DFT-r2SCAN run on MnNiRh2Ga2 (Immm) finished: largest atom-resolved magnetic moment = 3.87 Bohr magnetons, saturation magnetisation μ_0M_s = 0.73 T, abs(P(EF)) = 38 %, min(E_non-FM) − EFM = 28 meV per magnetic atom